Computed values

At the r²SCAN level, ordered Ga0.8Al0.2P0.6As0.4 (R3m, no. 160) (+1.5% isotropic strain within the (10-10) plane) shows a volume of 21.7 Å3/atom.